[MS-B86bl] ordered TiGa0.75Al0.25 [Pmm2]: density of states N(E) averaged over approximately EF ± 0.2 eV = 0.735 states/eV per atom
[DFT-PBEsol] Mo2RhCu5 [Amm2]: density of states N(E) averaged over approximately EF ± 0.2 eV = 0.771 states/eV per atom
[HISS] CoCu2Ti4 [R-3m]: density of states N(E) averaged over approximately EF ± 0.2 eV = 0.462 states/eV per atom
[DFT-PBEsol] TaW4V4 [I4/mmm]: density of states N(E) averaged over approximately EF ± 0.2 eV = 0.971 states/eV per atom, arithmetic mean of the Voigt and Reuss shear moduli = 66.34 GPa, E_VRH = 182.9 GPa, elastic stiffness c11 = 376.8 GPa, elastic stiffness c12 = 186.6 GPa, elastic stiffness c13 = 189.8 GPa
[DFT-r2SCAN] MgLa3O [Pm-3m], +2% uniaxial strain along [001], other dimensions held: density of states N(E) averaged over approximately EF ± 0.2 eV = 0.736 states/eV per atom, E_strained − E_unstrained = 3.079 meV per atom, σ_uniaxial (tensile > 0) = 1.886 GPa
[TM] HfSnPtTe6 [P3m1], at 3 GPa: density of states N(E) averaged over approximately EF ± 0.2 eV = 0.368 states/eV per atom
[HSEsol] Y4Al5Zn [Amm2]: density of states N(E) averaged over approximately EF ± 0.2 eV = 0.610 states/eV per atom
[DFT-PBEsol] VNi3Se4 [P-42m]: density of states N(E) averaged over approximately EF ± 0.2 eV = 1.018 states/eV per atom
[vdW-DF3-opt1] TaCo2Al5 [I4/mmm], at 6 GPa: density of states N(E) averaged over approximately EF ± 0.2 eV = 0.180 states/eV per atom
[AM05] TaCoNi2 [P4/mmm]: density of states N(E) averaged over approximately EF ± 0.2 eV = 0.235 states/eV per atom, mean Fermi velocity ⟨vF⟩ = 3.036 10⁵ m/s
[r²SCAN-L] Ru2B3 [P6_3/mmc], at 5 GPa: density of states N(E) averaged over approximately EF ± 0.2 eV = 0.203 states/eV per atom
[DFT-PBEsol] CoIrGeSi3 [R3m]: density of states N(E) averaged over approximately EF ± 0.2 eV = 0.349 states/eV per atom, arithmetic mean of the Voigt and Reuss shear moduli = 46.36 GPa, E_VRH = 127.4 GPa, elastic stiffness c11 = 223.7 GPa, elastic stiffness c12 = 130.9 GPa, elastic stiffness c13 = 152.4 GPa
[DFT-PBEsol] Cu2SnS3 [P-3m1]: density of states N(E) averaged over approximately EF ± 0.2 eV = 0.558 states/eV per atom, arithmetic mean of the Voigt and Reuss shear moduli = 25.31 GPa, E_VRH = 69.82 GPa, elastic stiffness c11 = 133.7 GPa, elastic stiffness c12 = 79.10 GPa, elastic stiffness c13 = 75.48 GPa
[HSE06+D3(BJ)] NbMoWSSe5 [Cm], +3.6% biaxial strain in the (001) plane: density of states N(E) averaged over approximately EF ± 0.2 eV = 0.174 states/eV per atom
[DFT (LDA)] Sc2Rh4Cu2B [I4/mmm]: density of states N(E) averaged over approximately EF ± 0.2 eV = 0.287 states/eV per atom
[DFT-HSE06] NbW7 [P4/mmm]: density of states N(E) averaged over approximately EF ± 0.2 eV = 0.305 states/eV per atom
[DFT-r2SCAN] Ti2In [Cmcm]: density of states N(E) averaged over approximately EF ± 0.2 eV = 0.858 states/eV per atom
[r²SCAN+SOC] HfTiZr4Si4 [P4/m], +1% biaxial strain in the (001) plane: density of states N(E) averaged over approximately EF ± 0.2 eV = 0.825 states/eV per atom, E_strained − E_unstrained = 3.002 meV per atom, average in-plane normal stress (+ tensile, − compressive) = 2.635 GPa
[DFT-PBEsol] RuGe [Pnma]: density of states N(E) averaged over approximately EF ± 0.2 eV = 0.784 states/eV per atom
[DFT-HSE06] WAlS4 [Cmmm]: density of states N(E) averaged over approximately EF ± 0.2 eV = 0.252 states/eV per atom
[DFT (LDA)] WP4 [C2/c]: density of states N(E) averaged over approximately EF ± 0.2 eV = 0.114 states/eV per atom
[DFT-r2SCAN] PdNiSn4 [P4/mmm], +0.75% uniaxial strain along [001]: density of states N(E) averaged over approximately EF ± 0.2 eV = 0.386 states/eV per atom, E_strained − E_unstrained = 0.309 meV per atom, σ_uniaxial (tensile > 0) = 0.758 GPa
[vdW-DF3-opt2] MoPd4 [I4/m], +3% biaxial strain in the (001) plane, other dimensions held: density of states N(E) averaged over approximately EF ± 0.2 eV = 0.874 states/eV per atom
[rMS-RPBEl] FePt6Cd [P4/mmm]: density of states N(E) averaged over approximately EF ± 0.2 eV = 0.733 states/eV per atom, spin polarisation in the vicinity of the Fermi level = 7.24 %, largest local magnetic moment (spin contribution) = 3.410 μB